DFT results

YSeO3F in #11, uniaxially strained by -1.5% along [100]; PBEsol; E_strained − E_unstrained 1.879 meV per atom; applied uniaxial stress (σ > 0 for tension) -2.419 GPa
ordered HgSe0.5Te0.5 in #156, uniaxially strained by +0.75% along [1-100]; rev-vdW-DF2; E_strained − E_unstrained 0.092 meV per atom; applied uniaxial stress (σ > 0 for tension) 0.165 GPa
HfAg5 in #123, under biaxial strain of +2% in the (001) plane; HSEsol (remark: doubtful); E_strained − E_unstrained 4.205 meV per atom
orthorhombic perovskite BaTiO3, strained +1.5% in shear between [010] and [001]; r²SCAN; E_strained − E_unstrained 0.171 meV per atom; shear stress τ 0.319 GPa
Ba4PbO5 in #79, (001)-plane biaxial strain: +3%, cell clamped out of plane; PBEsol; E_strained − E_unstrained 17.68 meV per atom; average of the two in-plane principal stresses (tension taken as positive) 4.353 GPa
Sn2SeS3 in R-3m, -2.4% biaxial strain in the (0001) plane; r²SCAN; E_strained − E_unstrained 9.175 meV per atom; average of the two in-plane principal stresses (tension taken as positive) -2.616 GPa
γ-TiCu in P4/nmm, -3% biaxial strain in the (110) plane; SevenNet-l3i5 (machine-learned potential); E_strained − E_unstrained 20.68 meV per atom; average of the two in-plane principal stresses (tension taken as positive) -7.981 GPa
TiAg in Pmma, +2.4% biaxial strain in the (010) plane; PET-OMat-S (machine-learned potential); E_strained − E_unstrained 4.850 meV per atom; average of the two in-plane principal stresses (tension taken as positive) 2.208 GPa
Ga9NAs8 in #157, under biaxial strain of +0.8% in the (10-10) plane; r2SCAN+rVV10; E_strained − E_unstrained 1.316 meV per atom; average of the two in-plane principal stresses (tension taken as positive) 1.308 GPa
β-HgS, (001)-plane biaxial strain: +3%, cell clamped out of plane; WC; E_strained − E_unstrained 20.72 meV per atom; average of the two in-plane principal stresses (tension taken as positive) 4.087 GPa
B-type Sc2O3 in #12, [001] axis strained by +1.5%, remaining dimensions unchanged; PET-OMAD-S (machine-learned potential); E_strained − E_unstrained 2.671 meV per atom; applied uniaxial stress (σ > 0 for tension) 5.122 GPa
tetragonal perovskite SrHfO3, under biaxial strain of +2% in the (001) plane; r²SCAN; E_strained − E_unstrained 10.49 meV per atom; average of the two in-plane principal stresses (tension taken as positive) 5.971 GPa
Sr2TaNbO7 in Cm, -1.5% biaxial strain in the (001) plane; r²SCAN; E_strained − E_unstrained 2.208 meV per atom; average of the two in-plane principal stresses (tension taken as positive) -1.362 GPa
Nb5In in P4/mmm, +3.6% biaxial strain in the (001) plane; PET-OMat-S (machine-learned potential); E_strained − E_unstrained 29.66 meV per atom; average of the two in-plane principal stresses (tension taken as positive) 6.625 GPa
Cs2GeCl5Br in I4mm, +1.6% uniaxial strain along [110], other dimensions held; PBEsol+D3; E_strained − E_unstrained 0.646 meV per atom; applied uniaxial stress (σ > 0 for tension) 0.440 GPa
Au in #225, uniaxially strained by +1.5% along [001]; PBEsol (remark: doubtful: the k-mesh, or the interpolation on it, may be too coarse); E_strained − E_unstrained -0.365 meV per atom; applied uniaxial stress (σ > 0 for tension) 0.247 GPa
InAlPAs in #25, (010)-plane biaxial strain: -3.6%, cell clamped out of plane; MACE-MPA-0+D3(BJ) (machine-learned potential); E_strained − E_unstrained 39.57 meV per atom; average of the two in-plane principal stresses (tension taken as positive) -7.839 GPa
FeSi-type RuSi in P213, +1.5% uniaxial strain along [001]; PBEsol; E_strained − E_unstrained 1.688 meV per atom; applied uniaxial stress (σ > 0 for tension) 2.841 GPa
Ga2SeTe2 in #44, under biaxial strain of +3% in the (001) plane; PBEsol; E_strained − E_unstrained 9.675 meV per atom; average of the two in-plane principal stresses (tension taken as positive) 1.680 GPa
AgTi4 in I4/mmm, +4.5% shear strain between [100] and [001]; PET-OMat-S (machine-learned potential); E_strained − E_unstrained 6.887 meV per atom; shear stress τ 2.865 GPa
AgNCO in #11, uniaxially strained by -1.5% along [100]; PET-MAD-S 1.6+D3(BJ) (machine-learned potential); E_strained − E_unstrained 0.295 meV per atom; applied uniaxial stress (σ > 0 for tension) -0.449 GPa
In3AlAs2Sb2 in #25, [010] axis strained by +3%, remaining dimensions unchanged; LDA; E_strained − E_unstrained 7.584 meV per atom; applied uniaxial stress (σ > 0 for tension) 2.730 GPa
AlB5N6 in #156, under biaxial strain of +2.25% in the (0001) plane; GFN1-xTB (tight binding); E_strained − E_unstrained 15.46 meV per atom; average of the two in-plane principal stresses (tension taken as positive) 15.55 GPa
MgCu2SiS4 in #121, under biaxial strain of +0.75% in the (001) plane; mBEEF; E_strained − E_unstrained 0.476 meV per atom; average of the two in-plane principal stresses (tension taken as positive) 0.958 GPa